Computed values

* Ga2O3 [C2/m, #12], monoclinic β-Ga₂O₃ type, a > c > b, β = 104°, strained along the (001) normal with no transverse strain: DFT-r2SCAN (remark: past the first instability in r2SCAN) interatomic distance of the most elongated Ga-O neighbor pair at 10.5% strain in tension 2.227 Å, interatomic distance of the most elongated Ga-O neighbor pair at 11.2% strain in tension 2.280 Å, interatomic distance of the most elongated Ga-O neighbor pair at 11.6% strain in tension 2.317 Å, interatomic distance of the most elongated Ga-O neighbor pair at 12% strain in tension 2.586 Å